Y<sub>3</sub>AgPd<sub>8</sub>Bi<sub>4</sub> (I4/mmm, tetragonal) was studied in PET-MAD-S 1.6 (machine-learned potential), where its polycrystalline shear wave velocity equals 1.386 km s⁻¹ and its Debye temperature (elastic) equals 171.0 K.